Calculated properties

IrPt₃ intermetallic (P4/nmm, No. 129) was studied in PET-OMat-S (machine-learned potential), where its mean atomic volume equals 15.3 Å3/atom.
Within hybrid DFT (HSE06), a neutral vacancy on the As sublattice in rocksalt InAs (supercell of 32 atoms, under arsenic-rich conditions) (remark: doubtful: it includes the strain energy of another functional's geometry) is found to have an E_f of -0.40 eV.
Within DFT-PBEsol, Cd₂Zn₄S₂TeSe₃ (Cm, No. 8) is found to have a mean atomic volume of 24.0 Å3/atom.
Within vdW-DF2, Ag₂GeS₂Te(010) (Imm2, No. 44) (11.9 Å slab) is found to have a computed smallest direct gap of 0.219 eV.
Within DFT (r2SCAN), a Mn dopant on a Ru site in Mg₂RuGa intermetallic (P6₃/mmc, No. 194) (1 out of 8) (remark: doubtful) is found to have a substitution energy E_sub of 0.94 eV.
The neutral Zn self-interstitial in strontium zinc germanide SrZn₄Ge₃ (P4/mmm, No. 123) (supercell size: 32 atoms) was studied in hybrid DFT (HSE06), where its electronic DOS in a window of about ±0.4 eV centered on the Fermi energy equals 0.179 states/eV per atom.
The (11-20) facet of gold tin antimonide AuSn₂Sb (R-3m, No. 166) (8.4 Å slab) was studied in DFT (r2SCAN), where its surface energy per unit area equals 0.51 J m-2.
the hafnium tungsten oxide HfWO₄ (P4/nmm, No. 129) was studied in PET-OMat-S (machine-learned potential), where its mean atomic volume equals 10.8 Å3/atom.
A Sn dopant on a Sb site (site 2 of 2) in ordered GaP₀.₅Sb₀.₅ (P3m1, No. 156) (1 out of 8) was studied in rev-vdW-DF2, where its computed energy of the lowest unoccupied state relative to the highest occupied state equals 0.000 eV.
Within hybrid DFT (HSE06), In3GaAs3Sb (Pmm2) is found to have a computed largest energy gap near the Fermi level of 0.210 eV and a computed energy of the lowest unoccupied state relative to the highest occupied state of 0.210 eV.
The (100) surface of Fe2Zr2CSi2 (C2/m) (11.9 Å film) was studied in DFT-PBEsol, where its net magnetic moment μ equals 0.19 Bohr magnetons per atom.
the scandium iron carbide ScFeC₂ (P4/nmm, No. 129) was studied in SevenNet-0 (machine-learned potential), where its mean atomic volume equals 10.3 Å3/atom.